Cs₂S(101) [Pnma] with an YCu₅(101̄0) [P6/mmm] overlayer by r2SCAN+rVV10 (remark: this method failed a lab check: work of separation) -> work of separation W_sep 0.76 J/m^2
Si(100) contacted by Al by r2SCAN with HSE06 band edges (remark: this method failed a lab check: a barrier's change between two contacts on one III–V crystal; this method failed a lab check: a barrier's change between two nitrides or other such compounds on Si or Ge) -> electron injection barrier 0.57 eV, hole injection barrier 0.55 eV; vs measured: Al on Si: Schottky barrier for electrons = 0.72 eV (300 K, n-type), Schottky barrier for holes = 0.58 eV (typical value, p-type)
Sb₂Se₃(100) [Pnma] with a Ba₄As₂O(001) [I4/mmm] overlayer by r2SCAN+rVV10 -> work of separation W_sep 0.75 J/m^2, shortest nearest-neighbour distance across the interface 2.50 Å, interfacial dipole shift -1.08 eV
Te substituting for P at the TiN(001)/InP(001) interface, 0.72×10¹⁴ per cm² by DFT-r2SCAN (remark: the reference site may not be converged; an idealized interface; this method failed its lab check on Si and Ge) -> interface segregation energy with respect to a bulk-like site in InP -1.07 eV
Fe(100) [Im3̄m]/CdTe(100) [F4̄3m] interface by r2SCAN+rVV10 with HSE06 band edges (remark: this method failed a lab check: a barrier's change between two metals on one substrate) -> electron injection barrier 0.62 eV, hole injection barrier 0.67 eV; vs measured: Fe on CdTe: Schottky barrier for electrons = 0.78 eV (300 K, n-type; average where reported values spread)
CuGaTe₂(110) [I4̄2d]/CdSnP₂(110) [I4̄2d] interface by r2SCAN+rVV10 (remark: not checked against measurements) -> valence-band offset (film minus the substrate) 0.70 eV, conduction-band offset (film minus the substrate) 0.47 eV
a-HfO₂ with a crystalline Ta₃HfN₄ overlayer by DFT-r2SCAN (remark: a learned potential made the glass) -> work function of the separated electrode 4.799 eV, rigid work of separation 1.007 J/m^2
a-Nd₀.₉Sc₀.₁O₁.₅/GaN interface by r2SCAN with hybrid band edges (remark: a learned potential made the glass; 4f levels left out) -> valence-band offset ΔEv (barrier for holes) 0.331 eV
Si(100) contacted by Sc₅Si₃, with interfacial Se by DFT-r2SCAN -> interfacial energy per unit area (γ_int) 0.51 J/m^2
crystalline Ti3Hf on amorphous ZrO2 with 4.5 O/nm² between them by DFT-r2SCAN (remark: a learned potential made the glass) -> work function of the separated electrode 4.119 eV, rigid work of separation 4.699 J/m^2
a-HfO₂ with a crystalline Au overlayer, with 7 interfacial O atoms per nm² by DFT-r2SCAN (remark: a learned potential made the glass; this method failed its lab check) -> eWF 6.862 eV
BaSiF₆(112̄0) [R3̄m]/PbF₂(111) [Fm3̄m] interface by r2SCAN+rVV10 with HSE06 band edges -> valence-band offset (film minus the substrate) -2.62 eV